| crystal | space group | system | method | remark | result |
|---|---|---|---|---|---|
| HfF$_{4}$ in its bulk form | C2/c | etch reaction HfF4(s) + TMEDA(g) → HfF4(TMEDA)(g) (TMEDA = tetramethylethylenediamine) | r2SCAN+rVV10 | - | energy change of the overall reaction per etched atom 0.56 eV |
| dinickel silicide(110) surface | Pnma | outer planes as cut: Si/Si/Ni/Ni at depths of 0.0/0.2/0.4/0.7 Å, axes: 5.0 × 3.7 × 7.0 Å | RPBE//rev-vdW-DF2 | not checked against measurements | surface energy σ (at mid-range chemical potentials) 1.78 J/m^2 |
| a parallel bilayer of BN sliding from Ab Bc to Ab Ca stacking | - | sites lettered from the bottom, anions in capitals | DFT-LDA | the same calculation in r2SCAN+rVV10 missed its lab check | Frenkel–Kontorova width of a shear-type domain wall 6.52 nm |
| free-standing (001) slab of polar orthorhombic (Pca21) Hf$_{0.5}$Zr$_{0.5}$O$_{2}$ with 8 cation layers | - | polar axis ∥ c, alternating Hf/Zr planes, 2 H$_{2}$O added per face per 26 Å², +/− faces from as-cut P | one-shot HSE06 on r2SCAN+rVV10 orbitals and geometries | not checked against measurements | ΔE$_{bulk}$ of the parent phase relative to the m-phase (P21/c) 66.7 meV per cation |
| Al(CH3CH(CH2)CH3)3Cl adsorbed on Al-terminated θ-CuAl2(001) | - | - | RPBE//rev-vdW-DF2 | the same calculation in rev-vdW-DF2 missed its lab check | ΔE$_{f}$ [Al(s), CH$_{4}$(g), HCl(g), H$_{2}$(g) reference] 8.45 eV |
| Si(100)-(2×1):H with one H on each dimer atom | - | etch step (*Si)Si(OH)3 + HF(g) → *SiH + SiF(OH)3(g) (HF breaking the last Si-Si back bond; once the site has reacted with 2 H2O), 1.18 nm² surface cell | rev-vdW-DF2//r2SCAN+rVV10 | r2SCAN+rVV10 missed its lab check on barriers | activation energy from the adsorbed state 1.43 eV; transition-state energy relative to the separated reactants 0.98 eV; activation energy of the reverse reaction, measured from the adsorbed products 2.77 eV |
| bond cleavage in Mo(NH)F$_{3}$* yielding MoNF$_{3}$* and H* on the Mo/N-terminated (001) facet of β-phase Mo$_{2}$N | - | - | rev-vdW-DF2 | this method puts whole depositions too far uphill | reaction energy relative to isolated adsorbed species, without coadsorbate interactions 0.02 eV |
| hydroxyl-covered wurtzite-type ZnO(0001) bearing 5.6 bridge-bonded OH groups per square nanometer | - | In atom (in C2H6In; bonded to 2 C, and to 2 O of the surface) of reacted InMe3 (split into C2H6In (on O) and CH3 (on Zn)), surface coverage 0.92 nm⁻² | HSE06 ΔSCF on r2SCAN+rVV10 geometries | its lab check passed, but had no case like this; the slab has an unscreened polarization field; the slab's own field lowers the top's lines by roughly 0.2 eV against the substrate's; its calibration, in a metal, may not carry over; other products may be lower | In 3d5/2 XPS peak position on a binding-energy scale zeroed at the adsorbate-free surface's vacuum level and calibrated with one measured line 447.46 eV |